Calculated properties

We ran PBE on Al₂Eu₃F₁₂ (P-3) and found that its heat of formation is -3.62 eV per atom.